Computed values

hybrid DFT (HSE06) gives a Ga$_{\mathrm{Al}}$-Cu$_{\mathrm{i}}$ pair in sapphire (alumina) (charge +2, spin 1/2, about C1 symmetry, nucleus: Al with 6 O at 1.81 to 2.00 Å and 1 Cu at 2.24 Å, 2.24 Å from the atom with the most spin) (remark: the isotropic part lacks core polarization) a smallest-magnitude principal component of A(²⁷Al) of -4.27 MHz, a ²⁷Al principal hyperfine constant A$_{ii}$ (middle in magnitude) of -6.73 MHz and an aluminum-27 A-tensor principal value with the largest magnitude of -7.32 MHz.

hybrid DFT (HSE06) gives the Sb$_{\mathrm{N}}$ defect in w-aluminum nitride (charge +3, spin 3/2, about C3v symmetry, nucleus: Al with 4 N at 1.84 to 1.96 Å and 1 Al at 2.55 Å, 4.62 Å from the atom with the most spin, mean of 3 alike) (remark: the ground state is unsure; the isotropic part lacks core polarization) a smallest-magnitude principal component of A(²⁷Al) of 2.44 MHz, a ²⁷Al principal hyperfine constant A$_{ii}$ (middle in magnitude) of 2.60 MHz and an aluminum-27 A-tensor principal value with the largest magnitude of 5.45 MHz.

hybrid DFT (HSE06) gives an Al$_{\mathrm{Ti}}$-F$_{\mathrm{O}}$ pair in rutile (titanium dioxide) (charge +1, spin 1/2, about C1 symmetry, nucleus: Al with 5 O at 1.85 to 1.94 Å and 1 F at 1.92 Å, part of the defect, 1.94 Å from the atom with the most spin) (remark: the isotropic part lacks core polarization) a smallest-magnitude principal component of A(²⁷Al) of -17.6 MHz, a ²⁷Al principal hyperfine constant A$_{ii}$ (middle in magnitude) of -20.9 MHz and an aluminum-27 A-tensor principal value with the largest magnitude of -20.9 MHz.

hybrid DFT (HSE06) predicts that an Al$_{\mathrm{Ga}}$-Zn$_{\mathrm{Ga}}$ pair in β-gallium oxide (space group C2/m) (charge 0, spin 1/2, on the Ga site with 4 O at a mean 1.84 Å and the Ga site with 6 O at a mean 2.00 Å, about C1 symmetry, nucleus: Al with 6 O at 1.87 to 1.99 Å, part of the defect, 1.96 Å from the atom with the most spin) (remark: the isotropic part lacks core polarization) has a smallest-magnitude principal component of A(²⁷Al) of -14.7 MHz, a ²⁷Al principal hyperfine constant A$_{ii}$ (middle in magnitude) of -17.7 MHz and an aluminum-27 A-tensor principal value with the largest magnitude of -17.8 MHz.